DFT results

compound; space group; case; functional; remark; result
molybdenum; Im-3m, No. 229; ordered Te-for-Mo substitution (1 per 16 Mo sites), Mo15Te (Pm-3m), neutral cell; PBEsol; -; average lattice constant a (per host unit cell) 3.146 Å
W; Im-3m; ordered alloy with Ga on 1 of 16 W sites, neutral W15Ga cell of symmetry Pm-3m; RPBE; -; average lattice constant a (per host unit cell) 3.191 Å
germanium; Fd-3m, No. 227; ordered Si-for-Ge substitution (1 per 32 Ge sites), neutral Ge31Si supercell, space group I-43m; r2SCAN; -; average lattice constant a (per host unit cell) 5.670 Å
copper; Fm-3m, No. 225; ordered Sb-for-Cu substitution (1 per 16 Cu sites), charge-neutral Cu15Sb supercell (Im-3m); PBEsol; -; average lattice constant a (per host unit cell) 3.633 Å
AlN; P63mc; ordered alloy with Sn on 1 of 8 Al sites, wurtzite structure, neutral Al7SnN8 cell of symmetry Cm; PBEsol; may be of another magnetic state; "average lattice constant a (per host unit cell) 3.171 Å; mean lattice constant b of the host's cell 3.165 Å; average lattice parameter c referred to the host unit cell 5.147 Å; mean interaxial angle β of the host cell 89.83 deg; mean cell angle γ of the host's cell 119.94 deg"